Computed values

With rev-vdW-DF2//r2SCAN+rVV10, we obtain for the etch step (*O)2SiF2 + HF(g) + H2O(g) → (*O)SiF3 + *OH + H2O(g) (HF breaking the Si-O back bond, with H2O as the proton's relay) on amorphous SiO$_{2}$ with a surface OH concentration of 4.1 × 10¹⁴ cm⁻² (initial bond lengths at one Si site: Si–F 1.58 and 1.58 Å, Si–O 1.59 and 1.61 Å, cell area 1.45 nm²) (remark: not checked against measurements; a better way to the gas may need less; one patch of a glass that a learned potential made; one site of one small amorphous model; the reference surface relaxed to a lower form; the surface is metastable, as it has a lower form) a ΔE$_{des}$ of the gaseous product of 0.69 eV. Calculations on the reaction O-H* + Ti(OiPr)4 → O-Ti(OiPr)3* + iPrOH (first ligand exchange) on monoclinic HfO$_{2}$(-111) ALD starting surface with 2.3 terminal hydroxyls and 2.3 bridging hydroxyls (OH) per nm² (periodic surface cell, 1.31 nm²) with HSE06-D3(BJ)//r2SCAN+rVV10 (remark: not checked against measurements; includes a rearrangement after desorption) yield an energy of desorption of the gaseous product of -0.37 eV. Calculations on the etch step *RuO2Cl + *Cl → RuO2Cl2(g) (the Ru is an adatom, and takes Cl from the terrace) on Ru(0001) + 1.0 Cl nm⁻² (terrace) (1.01 nm^2 surface supercell) with r2SCAN+rVV10 (remark: not checked against measurements; a structure isn't fully relaxed) yield an E$_{des}$ (from the most stable adsorbed form found) of 6.13 eV. Calculations on the reaction H* + H* → H2(g) (recombinative desorption; both atoms leave one Si atom) with both atoms from the first of two neighbouring top atoms that aren't dimerised (SiH-H and SiH-H) on hydrogen-passivated silicon (001) 2×1 surface at +1.5% strain parallel to the surface (periodic surface cell, 2.44 nm²) with RPBE//r2SCAN+rVV10 (remark: not checked against measurements; includes a rearrangement after desorption) yield an energy of desorption of the gaseous product of -0.38 eV. Calculations on the reaction H* + H* → H2(g) (recombinative desorption) at facing atoms of two dimer rows (Ge-H and Ge-H) on otherwise clean Si(001)-2×1 (2.36 nm² cell) with RPBE//r2SCAN+rVV10 (remark: not checked against measurements; a bare dimer is flat rather than buckled in some state; a state with two lone dangling bonds may have a lower, spin-polarized form; includes a rearrangement after desorption) yield an energy of desorption of the gaseous product of -0.90 eV. Calculations on the etch step *TiF2 + *O + HF(g) + HF(g) → *TiF2-F + *O-H + HF(g) (HF splitting its H-F bond over TiF2 and O, with a second HF as the proton's relay) on fluorinated rutile TiO$_{2}$(110) surface with 5.2 terminal and 5.2 bridging F atoms per nm² (site with one Ti having initial d(Ti–O) = 1.86, 1.90, 1.90, 2.02 Å and d(Ti–F) = 1.97, 1.97 Å, cell area 1.15 nm²) with HSE06-D3(BJ)//r2SCAN+rVV10 (remark: not checked against measurements; a better way to the gas may need less; sensitive to the slab's thickness; the surface is metastable, as it has a lower form) yield a ΔE$_{des}$ of the gaseous product of 0.30 eV. With RPBE//r2SCAN+rVV10, we obtain for the etch step *RhBr2 + *Br → RhBr3(g) (the Rh is an adatom, and takes Br from the terrace) on Rh(111) + 1.0 Br nm⁻² (terrace) (0.99 nm^2 surface supercell) (remark: not checked against measurements; its electronic state is in doubt; r2SCAN+rVV10's magnetism here may be an artefact; the open-shell product is less sure; the product is barely a minimum) a ΔE$_{des}$ of the gaseous product of 3.33 eV. With rev-vdW-DF2//r2SCAN+rVV10, we obtain for the etch step *NH2 + *NH → *N + NH3(g) (NH3 forming from NH2 and a neighbouring NH; once the site has reacted with 3 HCl) on adsorbate-free AlN(10-10) (0.93 nm^2 surface supercell) (remark: not checked against measurements; a better way to the gas may need less) a ΔE$_{des}$ of the gaseous product of 1.44 eV. With RPBE//r2SCAN+rVV10, we obtain for the etch step *MoCl4 + *Cl → MoCl5(g) (the Mo is an adatom, and takes Cl from the terrace) on Mo(110) + 3.6 Cl nm⁻² (terrace) (1.12 nm^2 surface supercell) (remark: not checked against measurements; a structure isn't fully relaxed; its electronic state is in doubt; the open-shell product is less sure) an E$_{des}$ (from the most stable adsorbed form found) of 3.80 eV. With RPBE//r2SCAN+rVV10, we obtain for the etch step *PtF + *F → PtF2(g) (the Pt is an adatom, and takes F from the terrace) on Pt(111) + 0.9 F nm⁻² (terrace) (1.07 nm^2 surface supercell) (remark: not checked against measurements; its electronic state is in doubt; the open-shell product is less sure; the product is barely a minimum) a ΔE$_{des}$ of the gaseous product of 1.61 eV.